Calculated properties

| compound | case | theory | remark | energy barrier from the initial state to the transition state [eV] | energy of the transition state relative to the final state [eV] | reaction energy [eV] |
|---|---|---|---|---|---|---|
| C dangling bond (three Si back bonds) near the interface of SiO2 with the polar faces of 4H-SiC | 0.8 Å into the 4H-SiC from interface 2, the C face, (000-1), of 4H-SiC against SiO2, total charge 0, reaction: C-H + HCl → C-Cl + H2 | HISS | one path at one site in one model; not checked against measurements | 6.77 | 4.21 | 2.56 |